Calculated properties

According to HSE06 on r2SCAN geometries, an O atom (bonded to 3 In and 1 Zn at 1.90 to 2.36 Å) in amorphous indium gallium zinc oxide with an atomic ratio of In:Ga:Zn = 5:1:3 (defect-free, melt-quenched sample 6) (remark: such values missed their lab check; a learned potential made the glass) has a quadrupole coupling C_Q of ¹⁷O of -2.45 MHz.
At the r2SCAN+rVV10 level, (001)-oriented polar orthorhombic Hf0.5Zr0.5O2 (space group Pca2_1) between short-circuited (110)-oriented molybdenum electrodes (8 cation planes thick, ordered alloy, bcc Mo strained to fit the film, abrupt single-domain model, polarization counted from cubic fluorite, with Nb in place of the metal of the electrode's first plane at its top interface, polarized away from the top interface, planes counted from the interface that the polarization points away from) (remark: not checked against measurements) shows a mean cation Bader charge in cation plane 7 of 2.66 e and a mean cation Bader charge in cation plane 8 of 2.25 e.
At the B3LYP-D4/C-PCM level, the first transition state in the aqueous cleavage of the Si-O bond of Si(OSiH3)(OH)2-OH (a cluster model of SiO2) by F⁻ with NH4⁺ (3 further explicit waters, etchant at 1 mol/L, its parts already together, associative path; at this point: Si-F forms) shows a Si-O distance (bond to the leaving group) of 1.658 Å, a magnitude of the imaginary frequency of 158 cm-1, a Si-F distance (forming bond) of 2.284 Å and an angle between the forming bond and the bond to the leaving group of 79 degrees.
According to r²SCAN, W (space group Pm-3n) (A15 phase, pure shear stress on the (001) plane in the [110] direction) (remark: the structure may change to another form before the highest stress; past the first instability in r2SCAN) has a volume change (at 45.5% shear strain) of 5.0 %.
At the optB88-vdW on rev-vdW-DF2 geometries level, an ordered monolayer of the amine C18H39N (R-NH2 → RNH2*, R = octadecyl) on bare WC(0001), ending in W (remark: this kind of calculation missed its lab check) shows a packing density with the lowest energy per molecule (out of 3.9, 4.55 and 5.47) of 3.90 molecules/nm².
According to r²SCAN, an O atom (bonded to 1 In and 2 Ga; 3.46 Å from the defect) at an O vacancy (charge 0; the missing O was bonded to 3 Ga; nearest metals Ga at 1.4 Å, Ga at 1.7 Å, Ga at 2.1 Å, Ga at 3.1 Å and Ga at 3.6 Å) in amorphous In-Ga-O with In:Ga = 1:5 (remark: such values missed their lab check; a learned potential made the glass) has a quadrupole coupling C_Q of ¹⁷O of 5.11 MHz and a field-gradient asymmetry η of 0.41.
At the ωB97M-V//ωB97X-D3(BJ) level, the homogeneous gas-phase protolytic reaction between Pt(NH2)3F3 and NH3 producing Pt(NH2)4F2 and HF (remark: this method missed its lab check on activation energies; spin-contaminated; part of the path wasn't followed, so the barrier may be higher) shows an activation enthalpy at 298 K (from separated reactants, singlet path) of 55.9 kJ/mol.
According to HSE06 on r2SCAN geometries, an O atom (bonded to 3 Ga at 1.82 to 2.00 Å) in amorphous-phase Ga2O3 (defect-free, melt-quenched sample 6) (remark: such values missed their lab check; a learned potential made the glass) has a quadrupole coupling C_Q of ¹⁷O of 5.86 MHz.
According to PBEsol on rescaled r2SCAN geometries, Cl bound to the Mo vacancy in MoSi2 (space group I4/mmm) (Mo vacancy creation plus Cl insertion beside 5 Si, chemical potentials set by Cl2 gas and pure molybdenum) (remark: not checked against measurements; vacancy energies converge slowly with the cell's size in this crystal) has a solution energy (without zero-point energy) of 5.88 eV and a solution energy (with zero-point energy from r2SCAN) of 5.91 eV.
At the r2SCAN+rVV10 level, a loss peak (mostly the umbrella of CH3 bonded to three Mo) in the infrared difference spectrum (after less before, reacting groups only, field normal to the surface, 20 cm-1 line width) of the step Me* + H* → CH4 (earlier: CH4 dissociates at a bond to H) on Mo(110) (clean) (cell covering 1.1 square nanometres) (remark: not checked against measurements; the product may have lower forms) shows an infrared intensity lost (per cell, as that of one line of the same height) of 20 km/mol.
According to r²SCAN, Ru (space group P6_3/mmc) (under uniaxial tension along [2-1-13], all other stress components relaxed) has a distance between the Ru-Ru neighbours that the load stretches most (at 0% tensile strain) of 2.641 Å, a distance between the Ru-Ru neighbours that the load stretches most (at 1% tensile strain) of 2.664 Å, a distance between the Ru-Ru neighbours that the load stretches most (at 2.5% tensile strain) of 2.700 Å and a distance between the Ru-Ru neighbours that the load stretches most (at 5% tensile strain) of 2.761 Å.
According to optB88-vdW//rev-vdW-DF2, the loss of one F atom from adsorbed RhF6 to the Rh(111) surface, leaving RhF5* and F*, at a fluorine precoverage of 9.9 atoms per nm² (1.01 nm² of surface per periodic cell) (remark: the same calculation in rev-vdW-DF2 missed its lab check on clean surfaces' barriers; any barrier to entering the layer is left out) has an energy of the transition state relative to the gas-phase reactant of -1.44 eV.
At the r2SCAN+rVV10 level, the reaction Si-N + CH3OH → Si-OCH3 + H-N of one molecule with one Si-N bond in Si28B24N54C8H10 model of amorphous SiBCN with 8 at.% hydrogen (at one 1.84 Å bond selected for low transition-state and product energies, attacked Si coordinated by 4 N, leaving N by 3 Si, Si–N–Si angles of 108° and 129° to the breaking bond) (remark: this method missed its lab check on reaction energies; the glass is a bond-switching model; this glass's gap and easiest reactions may be those of defects) shows a reaction energy (from the free gas and the empty glass, negative if favourable) of -2.26 eV.
According to optB86b-vdW on r2SCAN geometries, K migration by the vacancy mechanism in Ta2N (space group P-31m) (on Ta's site, paired with a vacancy of Ta) (remark: not checked against measurements) has a solute-vacancy binding energy (positive if they attract) of 1.47 eV.
According to r²SCAN, (111) cleavage through a layer of substitutional In on Cu sites in Cu (space group Fm-3m) (9.04 In atoms/nm² (1 per 2 primitive surface cells), charge-neutral supercell, cleaved between atomic layers 2.06 Å apart) has a rigid separation energy (rigidly separated, far apart) of 1.782 J/m².
According to rev-vdW-DF2, Pt(cyclo[C(CH2)CHCHCHCH])(ads) on platinum (111) (remark: an adsorbate's ring lies on the surface, and has nearly left its metal) has a shortest bond from adsorbate Pt to surface Pt of 2.56 Å, a shortest bond from adsorbate C to surface Pt of 2.09 Å, a Pt-C bond length within the adsorbate of 2.08 Å and a longest C-C bond length within the adsorbate of 1.51 Å.
According to HISS, substitutional vanadium on the Al site in wurtzite AlN (space group P6_3mc) (M_tot = 2 μ_B at q = 0, M_tot = 3 μ_B at q = -1) (remark: such values missed their lab check) has a vertical emission energy if radiative (electron capture at charge 0) of 0.73 eV, a vertical photoionization energy (electron release from charge -1) of 2.51 eV, a vertical emission energy if radiative (hole capture at charge -1) of 4.11 eV and a vertical photoionization energy (hole release from charge 0) of 5.89 eV.
According to harmonic transition-state theory on RPBE//rev-vdW-DF2, the reaction Si2H6* → 2 SiH3* on Si-terminated tetragonal WSi2(112) precovered with 14.5 Si per nm² (1.24 nm² cell) (remark: the surface itself rearranges; the layer rearranges into a lower form than its reference; an adsorbed state may be short-lived; the search may have missed a lower arrangement of the layer) has a log10 of the forward rate constant in s⁻¹ (200 °C) of -2.5, a log10 of the forward rate constant in s⁻¹ (300 °C) of -0.1 and a log10 of the forward rate constant in s⁻¹ (400 °C) of 1.6.
According to r²SCAN, a Ga atom (bonded to 4 O; 3.25 Å from the defect) at an O vacancy holding one H (charge -1; as H on metal; the missing O was bonded to 1 In, 1 Ga and 1 Zn; nearest metals Zn at 1.9 Å, Ga at 1.9 Å, In at 2.2 Å, Ga at 3.2 Å and In at 3.7 Å) in amorphous indium gallium zinc oxide with an atomic ratio of In:Ga:Zn = 3:2:1 (remark: not checked against measurements; a learned potential made the glass; metals trap two of the electrons, and in HSE06 such forms are almost never as stable as charge +1; without the cell's charged background, about 0.2 eV higher per unit of positive charge; with the core hole its sign may differ) has an initial-state Ga 1s binding-energy shift (relative to its element's mean in the defect-free film) of 0.01 eV and an initial-state Ga 1s binding-energy shift (relative to the same atom without the defect) of -0.27 eV.
According to rev-vdW-DF2, SiH on the Si/Ti-terminated (0001) surface of Ti5Si3 (remark: the program warned about an electronic state) has a net Bader charge on the adsorbate of -0.73 e, a work function change on adsorption (one adsorbate per 1.44 nm²) of 0.08 eV and a highest harmonic wavenumber of the adsorbate of 1745 cm-1.
According to HSE06 (partly with r2SCAN force constants) + T-matrix and Boltzmann transport, substitutional Mn on the Ga site in GaInO4Zn (space group R3m) (1 × 10²⁰ neutral defects per cm³, each with 4 unpaired electrons, ordered configuration, averaged over crystal directions) (remark: the same calculation in r2SCAN missed its lab check; leaves out scattering by the defect's spin or reorientation; the real, disordered material conducts heat much less well) has a lattice thermal conductivity at 300 K (free paths limited by boundaries to 20 nm) of 5.74 W/(m K), a lattice thermal conductivity at 300 K (free paths limited by boundaries to 100 nm) of 10.4 W/(m K) and a lattice thermal conductivity at 300 K (free paths limited by boundaries to 1000 nm) of 17.3 W/(m K).
At the r2SCAN+rVV10 on rescaled rev-vdW-DF2 geometries level, inward diffusion of F at the N-terminated ε-TaN(10-11) surface (the most weakly bound atom of an adsorbed layer of 4.8 F atoms/nm² (4 per cell), with the others left on the surface, from its most stable site on the surface to that up to 2.15 Å deep) (remark: not checked against measurements; the saddle leads to a state with a displaced host atom) shows an overall barrier (without zero-point energy) of 4.70 eV.
According to HSE06 ΔSCF, an O atom (bonded to 2 Hf at 1.97 to 2.31 Å and 1 Zr at 2.16 Å; 3.5 Å from the defect's centre; 2.3 Å into the amorphous Hf0.5Zr0.5O2 from the SiO2/Hf0.5Zr0.5O2 interface nearest the channel's lower face) at interstitial H (charge -1; 4.4 Å into the amorphous Hf0.5Zr0.5O2 from the SiO2/Hf0.5Zr0.5O2 interface nearest the channel's lower face) in a stack of Hf0.5Zr0.5O2 on SiO2/Si(001) (remark: atoms' shifts narrowly missed their lab check; one small model of the interface; includes a wider rearrangement of the stack; includes this model's interface dipole; not converged with the cell's size) has a core-level O 1s binding-energy shift (relative to the mean line inside the amorphous SiO2 on the channel's upper face without the defect) of -2.00 eV.
At the binary-encounter-Bethe (BEB) theory on G0W0 levels//ωB97X-D3(BJ) level, gaseous Mn(allyl)2 (name: bis(allyl)manganese) (remark: not checked against measurements; a ground state's spin is unsure) shows an electron-impact ionization rate coefficient (Maxwellian electrons, kT = 2 eV) of 1.3e-15 m³/s, an electron-impact ionization rate coefficient (Maxwellian electrons, kT = 3 eV) of 7.1e-15 m³/s, an electron-impact ionization rate coefficient (Maxwellian electrons, kT = 5 eV) of 3.6e-14 m³/s and an electron-impact ionization rate coefficient (Maxwellian electrons, kT = 10 eV) of 1.6e-13 m³/s.